Task: estimate the RPBE//rev-vdW-DF2 result for cleavage of chlorine from surface-bound SiHCl$_2$, with SiHCl and Cl both staying adsorbed, on tetragonal MoSi$_2$(112) terminated by silicon (remark: no saddle, as the path falls straight to the products).
Answer: top of the proposed energy profile, referenced to the adsorbed reactant 0.48 eV

Q: What does optB88-vdW//rev-vdW-DF2 give for the reaction Al(C$_2$H$_5$)$_2$Cl* → Al(C$_2$H$_5$)Cl* + C$_2$H$_5$* on Al/Cu-terminated η2-CuAl(001) (axes b < c < a) (remark: the same calculation in rev-vdW-DF2 missed its lab check; no saddle was found on the path)?
A: The top of the proposed energy profile, referenced to the adsorbed reactant is 0.10 eV and the E$_{max}$(proposed path) − E(gas-phase reactant) is -1.75 eV.